{"formula": "ZnInGeN3", "sg": "P21, No. 4", "xc": "r2SCAN", "theoretical widest gap near the Fermi level [eV]": 1.265, "theoretical gap between filled and empty levels [eV]": 1.265}